At the r2SCAN+rVV10 level, the reaction Si-H* + HfI4 → Si-HfI3* + HI on H-terminated Si(100)-(2×1), one H per surface dimer atom (cell footprint 1.18 nm²) shows a Hf-Si distance of the bond formed in the reaction, in the product geometry of 2.65 Å.